Computed values

rev-vdW-DF2 gives wurtzite InAs (#186) (-0.8% uniaxial deformation along [0001]) a lowest Γ-point phonon frequency excluding acoustic modes (imaginary reported as negative) of 45.50 cm-1.
DFT-PBEsol gives CsRhSe2 (#166) a lowest Γ-point phonon frequency excluding acoustic modes (imaginary reported as negative) of 62.64 cm-1.